monoclinic HfO2 (space group P21/c), Ti on Hf's site next to a vacancy of O, on the O site with 3 Hf neighbours at a mean 2.08 Å, net spin 1 μB at charge +1 and 2 μB at charge 0
functional: DFT-r2SCAN
remark: the spin is unsure; the host also self-traps holes; such energies were too low in their lab check
vertical emission energy for radiative hole capture at charge state 0: 2.56 eV
vertical photoionisation energy for hole release from charge state +1: 4.28 eV